Calculated properties

According to r2SCAN meta-GGA, NaTmO₂ (space group R3̄m) has a cell volume per atom of 13.2 A^3/atom. At the r2SCAN meta-GGA level, TmPd6Sb (space group Fm-3m) shows a cell volume per atom of 16.4 A^3/atom.